DFT results

Q: What does our DFT code (LDA, charged gate) give for H|Ge4|H with 20×10¹² electrons per cm²?
A: The Stark shift of the gap is -25 meV, the gate voltage is 2.11 V and the capacitance-equivalent thickness is 1.88 nm.

Task: estimate the DFT code (LDA, rigid bands) result for Cl–Si3–CH3 (ns = 1.2×10¹³ cm⁻²).
Answer: Stark shift of the gap 11 meV and capacitance-equivalent thickness 1.58 nm

Task: estimate the VASP (PBE, rigid bands) result for H|Si5|H at −1.2% strain with 8×10¹² holes per cm².
Answer: Stark shift of the gap -48 meV

Task: estimate the r²SCAN result for Br|Si3|CN at +2% strain with 25×10¹² electrons per cm².
Answer: Stark shift of the gap 15 meV

Task: estimate the DFT code (LDA, charged gate) result for H|Si6|H at +1.5% strain with 8.5×10¹² holes per cm².
Answer: Stark shift of the gap -77 meV, gate voltage -1.06 V and capacitance-equivalent thickness 1.82 nm

Q: What does VASP (PBE, rigid bands) give for H|Si2Ge1|H at +2% strain with 12×10¹² holes per cm²?
A: The Stark shift of the gap is -96 meV and the capacitance-equivalent thickness is 1.78 nm.

Task: estimate the VASP (PBE, rigid bands) result for H/Si2Ge2/H at 2.1% tensile strain and a hole concentration of 2.5×10¹³ cm⁻².
Answer: Stark shift of the gap -111 meV

Task: estimate the r²SCAN result for H|Si1Ge3|Cl at +0.25% strain with 12.5×10¹² holes per cm².
Answer: Stark shift of the gap -114 meV

Task: estimate the DFT code (LDA, rigid bands) result for the H/Si6/H slab under 1% compressive strain at an electron density of 1.5×10¹³ cm⁻².
Answer: Stark shift of the gap -74 meV

Q: What does our DFT code (LDA, charged gate) give for Br|Ge2|H at +0.27% strain with 19.35×10¹² holes per cm²?
A: The Stark shift of the gap is 28 meV and the capacitance-equivalent thickness is 1.38 nm.

Task: estimate the Quantum ESPRESSO (PBE, charged gate) result for Br|Si3|H at −2% strain with 19.5×10¹² electrons per cm².
Answer: Stark shift of the gap 30 meV, gate voltage 1.57 V and capacitance-equivalent thickness 1.39 nm

Task: estimate the Quantum ESPRESSO (PBE, charged gate) result for the F/Ge1Si1/CN slab doped with 20×10¹² holes/cm² at a strain of +2%.
Answer: Stark shift of the gap 28 meV and capacitance-equivalent thickness 1.76 nm

Task: estimate the r²SCAN result for Cl|Si4|H with 5.5×10¹² electrons per cm².
Answer: Stark shift of the gap 10 meV

Task: estimate the VASP (PBE, rigid bands) result for hole-doped CH3/Ge2Si4/H (ps = 8×10¹² cm⁻², ε = +1.5%).
Answer: Stark shift of the gap 183 meV and capacitance-equivalent thickness 1.86 nm

Q: What does r²SCAN give for a 3% tensile-strained Br/Si3/H film with a sheet hole concentration of 2.4 × 10¹³ cm⁻²?
A: The Stark shift of the gap is 34 meV and the capacitance-equivalent thickness is 1.39 nm.

Q: What does r²SCAN give for H|Si3|Cl at −2.5% strain with 19.5×10¹² electrons per cm²?
A: The Stark shift of the gap is -47 meV.

Task: estimate the VASP (PBE, rigid bands) result for H|Si4|Br at −1.5% strain with 20×10¹² holes per cm².
Answer: Stark shift of the gap -89 meV and capacitance-equivalent thickness 1.77 nm

Q: What does our DFT code (LDA, rigid bands) give for H/Si3/Br under 1.5% compressive strain with a hole density of 8×10¹² cm⁻²?
A: The Stark shift of the gap is -56 meV.

Task: estimate the r²SCAN result for H|Ge2|Br at +1% strain with 21×10¹² electrons per cm².
Answer: Stark shift of the gap -49 meV, gate voltage 2.62 V and capacitance-equivalent thickness 1.89 nm

Task: estimate the DFT code (LDA, charged gate) result for H|Ge2Si2|CN with 14.5×10¹² holes per cm².
Answer: Stark shift of the gap 101 meV

Task: estimate the VASP (PBE, rigid bands) result for the 2% tensile-strained Br–Si3–Br slab with a sheet electron concentration of 25×10¹² cm⁻².
Answer: Stark shift of the gap -24 meV

Task: estimate the DFT code (LDA, rigid bands) result for F|Ge3|Br at −1.5% strain with 8×10¹² holes per cm².
Answer: Stark shift of the gap -29 meV

Q: What does r²SCAN give for Br|Ge4Si2|Br with 20×10¹² electrons per cm²?
A: The Stark shift of the gap is 215 meV and the capacitance-equivalent thickness is 1.69 nm.

Task: estimate the r²SCAN result for Br|Ge2|H at −0.45% strain with 19.35×10¹² holes per cm².
Answer: Stark shift of the gap 28 meV and capacitance-equivalent thickness 1.40 nm

Q: What does our DFT code (LDA, charged gate) give for CN|Si2Ge1|H with 20×10¹² holes per cm²?
A: The Stark shift of the gap is -79 meV.

Q: What does Quantum ESPRESSO (PBE, charged gate) give for H|Si5Ge1|CH3 with 15.5×10¹² electrons per cm²?
A: The Stark shift of the gap is -221 meV.

Task: estimate the DFT code (LDA, rigid bands) result for Br|Ge1Si1|CH3 with 12×10¹² electrons per cm².
Answer: Stark shift of the gap 51 meV and capacitance-equivalent thickness 1.49 nm

Q: What does our DFT code (LDA, charged gate) give for the Br–Ge1Si4–H film at a strain of −0.026 and electron doping of 1.2×10¹³ cm⁻²?
A: The Stark shift of the gap is 146 meV and the capacitance-equivalent thickness is 1.49 nm.

Q: What does our DFT code (LDA, rigid bands) give for F|Ge2|H with 15×10¹² electrons per cm²?
A: The Stark shift of the gap is 21 meV.

Q: What does VASP (PBE, rigid bands) give for H|Si3|Br at −1.5% strain with 20×10¹² holes per cm²?
A: The Stark shift of the gap is -59 meV.

Q: What does Quantum ESPRESSO (PBE, charged gate) give for H|Si2|F at −3% strain with 16.5×10¹² holes per cm²?
A: The Stark shift of the gap is -31 meV.

Q: What does VASP (PBE, rigid bands) give for a 3% tensile-strained Br/Si5/H film with a sheet hole concentration of 2.4 × 10¹³ cm⁻²?
A: The Stark shift of the gap is 19 meV and the capacitance-equivalent thickness is 1.56 nm.